Calculated properties

| Crystal | Symmetry | Case | Method | Remark | Substitution energy [eV] |
|---|---|---|---|---|---|
| VTiCN | R3m, no. 160 | hafnium on the titanium site (Hf_Ti), site fraction 1/7 | AM05 | doubtful: it includes the strain energy of another functional's geometry | 0.2 |
| Cu3BiS3 | P212121 | Pb substituting for Bi, 1 in 4 | PET-OMAD-S (machine-learned potential) | - | -0.2 |
| WMoSe4 | P-6m2 | V substituting for Mo, under -1.2% of biaxial strain in the (0001) plane, 1 in 4 | PBE+D3(BJ) | - | 0.1 |
| Ta₂NbSi₆ | C222, no. 21 | vanadium on the niobium site, site fraction 1/4 | PBEsol | doubtful: it includes the strain energy of another functional's geometry | 0.4 |
| ordered Ge₀.₈Si₀.₂ | Cm, no. 8 | aluminum on the germanium site (AlGe) (site 1 of 8), site fraction 1/24 | MACE-MPA-0 (machine-learned potential) | - | 0.3 |
| InAl₂P₂As | P3m1, no. 156 | selenium on the arsenic site (SeAs), site fraction 1/9 | r2SCAN+D3(BJ)-ATM | doubtful | 0.5 |
| YInGa₂N₄ | I4̄, no. 82 | calcium on the yttrium site (CaY), site fraction 1/4 | SevenNet-l3i5+D3(BJ) (machine-learned potential) | - | 1.7 |
| Pd2AuSn2 | P3m1 | Al substituting for Sn (6-fold site), 1 in 12 | PBE | doubtful: it includes the strain energy of another functional's geometry | -0.7 |
| ordered Ta₀.₂₅Nb₀.₇₅N | Cm, no. 8 | carbon on the nitrogen site (CN) (next to 6 Nb), site fraction 1/12 | r2SCAN | - | 1.9 |
| Hf₃Se₅S | - | tellurium on the sulfur site (TeS) in a sheet, site fraction 1/4 | PBEsol | - | 1.3 |
| MgCd₂ZnSe₄ | I4̄, no. 82 | aluminum on the magnesium site (AlMg), site fraction 1/4 | PET-OMAD-S+D3(BJ) (machine-learned potential) | - | 1.0 |
| ordered Ga₀.₈Al₀.₂As | R3m, no. 160 | tin on the gallium site (SnGa) (site 1 of 4), site fraction 1/12 | PET-OMat-S (machine-learned potential) | - | 0.9 |
| Pt2Ga3 | P-3m1 | Au substituting for Pt, 1 in 12 | r2SCAN+rVV10 | doubtful | 1.3 |
| GeSi7 | R3m | P substituting for Ge, 1 in 4 | PBE | doubtful: it includes the strain energy of another functional's geometry | 0.2 |
| Ga₃As₂Bi | P1, no. 1 | aluminum on the gallium site (AlGa) (site 5 of 6), site fraction 1/12 | PET-MAD-S 1.6 (machine-learned potential) | - | -0.1 |
| InGaAl3N5 | R3m | Hg substituting for In, 1 in 4 | SevenNet-0 (machine-learned potential) | - | 2.8 |
| Na₂BiSbO₆ | R3, no. 146 | magnesium on the sodium site (MgNa) (site 2 of 2), site fraction 1/8 | PBE | - | -1.4 |
| MnHfO₃ | R3c, no. 161 | gold on the manganese site (AuMn), site fraction 1/8 | r2SCAN+rVV10 | doubtful: it includes the strain energy of another functional's geometry | 4.7 |
| InGaNSb | R3m, no. 160 | silicon on the gallium site (SiGa), site fraction 1/7 | r2SCAN | - | 0.0 |
| Mn₂HgSn | Pmmm, no. 47 | zinc on the tin site (ZnSn), site fraction 1/8 | PET-OMat-S (machine-learned potential) | - | -0.3 |
| CuGaTe₂ | R3m, no. 160 | lead on the copper site (PbCu), site fraction 1/7 | PBEsol | - | 1.1 |
| ordered Ga₀.₅Al₀.₅P | P4̄m2, no. 115 | mercury on the gallium site (HgGa), site fraction 1/8 | PET-OMAD-S (machine-learned potential) | - | 1.6 |
| Au₂In₃Sn | R3m, no. 160 | bismuth on the tin site (BiSn), site fraction 1/4 | PBE | doubtful: it includes the strain energy of another functional's geometry | 0.3 |
| In₅AlAs₆ | P1, no. 1 | lead on the indium site (PbIn) (site 2 of 5), site fraction 1/20 | PBEsol | doubtful | 1.0 |
| 3R-InSe | - | arsenic on the selenium site (AsSe) (site 1 of 2), site fraction 1/14 | PBE+D3(BJ) | - | 1.5 |
| HfSiS | P4/nmm, no. 129 | zirconium on the hafnium site (ZrHf), biaxial ε∥ = -1% on (001), doping level 1/8 | PBEsol | - | -0.2 |
| ordered Mg₀.₅Zn₀.₅O | R3̄m, no. 166 | aluminum on the zinc site (AlZn), site fraction 1/7 | MACE-MPA-0 (machine-learned potential) | - | -1.9 |
| Zn₆S₅Se | Cm, no. 8 | antimony on the sulfur site (SbS) (site 1 of 5), site fraction 1/10 | MACE-MPA-0 (machine-learned potential) | - | 2.8 |
| Ga₂Al₂As₃Sb | C2, no. 5 | silicon on the arsenic site (SiAs) (site 1 of 2), site fraction 1/12 | PET-OMat-S+D3(BJ) (machine-learned potential) | - | 1.3 |
| PbGeO₄ | Cmmm, no. 65 | bismuth on the lead site (BiPb), site fraction 1/4 | PBE | - | -0.3 |
| Ru₂Al₃ | I4/mmm, no. 139 | gallium on the aluminum site (GaAl) (next to 6 Al and 8 Ru), site fraction 1/15 | PBE | - | 0.7 |
| InGaBAs₃ | P3m1, no. 156 | tin on the arsenic site (SnAs) (next to 3 B and 1 Ga), site fraction 1/12 | PET-OMat-S (machine-learned potential) | - | 0.0 |